According to optPBE-vdW, Zn2BeS3 (Imm2) has an atomic volume of 18.3 Å3/atom.